Calculated properties

Q: What does WC give for CaZrO<sub>3</sub> (No. 148) (remark: doubtful: it includes the strain energy of another functional's geometry)?
A: The E − E(Pm-3m) is -181.1 meV atom⁻¹.

Task: estimate the PBEsol result for rhombohedral LaAlO3 (R-3c) (at 6 GPa) (remark: without LO-TO splitting).
Answer: highest phonon wavenumber at q = 0 (without LO–TO splitting) 790 cm-1

Task: estimate the r2SCAN result for TaSi<sub>7</sub>C<sub>4</sub>Ge<sub>4</sub> (No. 156) (remark: doubtful: it includes the strain energy of another functional's geometry).
Answer: ΔH<sub>f</sub> 0.23 eV/atom

Task: estimate the PBE result for GaB<sub>2</sub>P<sub>3</sub> (No. 36) (+1.2% biaxial strain in the (100) plane).
Answer: maximum distance from B to its first-shell neighbors 2.133 Å and out-of-plane strain normal to (100) -0.332 %

Q: What does PET-OMAD-S+D3(BJ) (machine-learned potential) give for trigonal Se (No. 154)?
A: The lowest ω<sub>opt</sub>(Γ) (< 0 if imaginary) is 125.8 cm-1.

Q: What does PBE give for high quartz (SiO<sub>2</sub>)?
A: The calculated band gap is 5.84 eV.
Experimentally, SiO2 (phase not stated) has a band gap of 8.8 eV (approximate value).

Task: estimate the PBE result for Sm<sub>2</sub>Pt<sub>6</sub>Ni<sub>2</sub>P (No. 38).
Answer: lattice parameter along the a axis 4.064 Å, unit-cell edge length b 17.38 Å and lattice parameter c 5.383 Å

Task: estimate the PBEsol result for HP3-SiS<sub>2</sub>.
Answer: calculated band gap 2.86 eV

Q: What does LDA give for NbS2Cl2 (C2/m)?
A: The direction-averaged hole mass m<sub>h</sub> (harmonic mean) is 1.892 m_e.

Task: estimate the PBE+D3(BJ) result for InVSe<sub>4</sub> (No. 10) (+4.5% shear strain between [001] and [010]).
Answer: ⟨d<sub>NN</sub>⟩ 2.520 Å, min. V–1NN distance 2.482 Å and maximum distance from V to its first-shell neighbors 2.501 Å

Task: estimate the PET-MAD-S 1.6 (machine-learned potential) result for Y<sub>3</sub>Sc<sub>4</sub>N<sub>7</sub> (No. 160).
Answer: ΔH<sub>f</sub> -2.07 eV/atom

Task: estimate the CHGNet 0.3.0 (machine-learned potential) result for AlB2-type LuB2 (P6/mmm).
Answer: lowest ω<sub>opt</sub>(Γ) (< 0 if imaginary) 269.5 cm-1

Task: estimate the LDA result for Pt<sub>3</sub>Al<sub>7</sub> (No. 229) (-2% biaxial strain in the (110) plane).
Answer: volume 16.0 Å³/atom

Task: estimate the PBEsol result for ordered TiPtSi<sub>0.5</sub>Ge<sub>0.5</sub> (No. 115).
Answer: lowest ω<sub>opt</sub>(Γ) (< 0 if imaginary) 112.9 cm-1

Task: estimate the r2SCAN+rVV10 result for a 2D slab of NbMoSe<sub>2</sub>Te<sub>2</sub>.
Answer: electronic density of states near the Fermi level (within about 0.2 eV) 0.428 states/eV per atom

Q: What does PBEsol give for Ta<sub>2</sub>TiC<sub>3</sub> (No. 164) (+1.5% uniaxial strain along [0001])?
A: The lattice parameter along the a axis is 3.104 Å, the lattice parameter c is 7.710 Å, the calculated density is 11.51 g/cm^3, the ⟨d<sub>NN</sub>⟩ is 2.199 Å, the min. C–1NN distance is 2.187 Å and the maximum distance from C to its first-shell neighbors is 2.224 Å.

Task: estimate the PBE result for Co3Pt2Pd2 (I4/mmm).
Answer: magnetic moment per atom 0.92 μB/atom

Task: estimate the PBEsol result for In2O2Te (I4/mmm) (on the lattice of Bi2O2Te).
Answer: electronic density of states near the Fermi level (within about 0.2 eV) 0.411 states/eV per atom

Task: estimate the MACE-MPA-0 (machine-learned potential) result for MnCoAs (No. 129).
Answer: lowest ω<sub>opt</sub>(Γ) (< 0 if imaginary) 118.5 cm-1

Task: estimate the PBEsol result for Ba4SnZr5O15 (Cmmm) (remark: doubtful).
Answer: direction-averaged hole mass m<sub>h</sub> (harmonic mean) 1.289 m_e

Q: What does r2SCAN give for ordered In<sub>1.5</sub>Al<sub>1.5</sub>N<sub>2</sub>As (No. 156) (+0.75% biaxial strain in the (0001) plane)?
A: The volume is 17.0 Å³/atom.

Q: What does PBE+D3(BJ) give for LiSnNO (No. 29)?
A: The volume is 13.1 Å³/atom.

Task: estimate the HSE06 result for CrPtS<sub>4</sub> (No. 10) (+1% biaxial strain in the (100) plane).
Answer: magnetic moment per atom 0.46 μB/atom

Task: estimate the r2SCAN+rVV10 result for Cu<sub>2</sub>NiPb (No. 225) (remark: without LO-TO splitting).
Answer: highest phonon wavenumber at q = 0 (without LO–TO splitting) 178 cm-1

Q: What does PBE+D3(BJ) give for LiAgCl<sub>2</sub> (No. 166) (-2% uniaxial strain along [0001])?
A: The direction-averaged hole mass m<sub>h</sub> (harmonic mean) is 0.999 m_e, the ΔE vs. the undeformed cell is 0.853 meV atom⁻¹ and the uniaxial stress (+ tensile, − compressive) is -0.699 GPa.

Task: estimate the optB88-vdW result for InAlO<sub>3</sub> (No. 155) (+2.25% uniaxial strain along [0001], other dimensions held).
Answer: effective mass of electrons 0.24 m_e

Q: What does PBEsol give for NaSrHfBiO6 (F-43m)?
A: The volume is 13.9 Å³/atom.

Task: estimate the r2SCAN result for Sc2LaAlO6 (R3).
Answer: lowest ω<sub>opt</sub>(Γ) (< 0 if imaginary) 80.12 cm-1

Task: estimate the PBEsol+U result for Pb<sub>2</sub>HfSnO<sub>6</sub> (No. 107).
Answer: direction-averaged hole mass m<sub>h</sub> (harmonic mean) 0.645 m_e

Q: What does LDA give for ordered Sn<sub>0.375</sub>Si<sub>0.625</sub> (No. 160) (+0.8% biaxial strain in the (0001) plane)?
A: The out-of-plane strain normal to (0001) is -0.376 %.

Task: estimate the GW (G0W0@PBE) result for ordered Na<sub>0.5</sub>Li<sub>0.5</sub>Cl<sub>0.5</sub>Br<sub>0.5</sub> (No. 160) (-2.25% uniaxial strain along [0001], other dimensions held).
Answer: calculated E<sub>g</sub>^dir 7.142 eV

Q: What does r2SCAN+rVV10 give for SnGeSb<sub>2</sub>Se<sub>5</sub> (No. 160) (remark: doubtful: it includes the strain energy of another functional's geometry)?
A: The ΔH<sub>f</sub> is -0.27 eV/atom.